Calculated properties

- SrNbIr2Al in I-4m2, no. 119: LAK mean density of states in a window of roughly ±0.2 eV centred on EF 0.806 states/eV per atom